[r²SCAN+rVV10] OH-terminated amorphous SiO₂ (4.1 OH nm⁻²), reaction O-[C4H12NSi]* + MoOF4 → O-MoOF3* + [C4H12NSi]F at a full inhibitor layer of bis(dimethylamino)dimethylsilane (bound by SiMe2(NMe2)2 + H* → SiC4H12N* + C2H7N; 2.1 per nm²), less one molecule per cell,, cell footprint 1.45 nm² (remark: not checked against measurements; an unconfirmed saddle; one patch of a glass that a learned potential made; the reference layer relaxed to a lower form; the slab has a lower form): transition-state level, with the zero of energy at the separated reactants = 0.43 eV